* Sc2Ag2SnS6 (C2/m): HSEsol calculated band gap 1.4 eV
* (1 1 0) tetragonal Y4Au3Zn surface (P4/mmm, #123), 10.1 Å slab: HSE06 calculated band gap 0.0 eV
* hexagonal Cu7Ag (P-6m2, #187): PBEsol calculated band gap 0.0 eV
* rhombohedral YO (R-3m, #166): HISS+SOC calculated band gap 0.0 eV